First-principles data

- bixbyite In2O3 (space group Ia-3, No. 206), V_In defect, charge +1, spin 1, on the In site with 6 O at a mean 2.19 Å, about C1 symmetry, nucleus: In with 6 O at 2.13 to 2.20 Å, 2.17 Å from the atom with the most spin: r2SCAN on HSE06 geometries (remark: a lower, rearranged state exists; the state is in doubt; the isotropic part lacks core polarization) ¹¹⁵In isotropic hyperfine constant -68.2 MHz, anisotropic ¹¹⁵In hyperfine interaction constant b (A∥ = a + 2b) 0.51 MHz